DFT results

DFT (r2SCAN) predicts that Ag2CdSiS3Se [Cm] has a mean electron effective mass of 0.19 electron masses.

B1WC gives an In_Ga center (site 2 of 4) in Ga4AlP3Sb2 [Cm] (1 in 12) a theoretical widest gap near the Fermi level of 1.247 eV and a theoretical gap between filled and empty levels of 1.247 eV.

BLYP gives the (11-20) face of potassium rhodium fluoride (KRhF6) [R-3m] (11.3 Å film) a work function of 7.5 eV.

vdW-DF-C09 predicts that the RbAu2AsS4 (100) surface [I222] (9.3 Å film) has a theoretical smallest direct gap of 1.354 eV.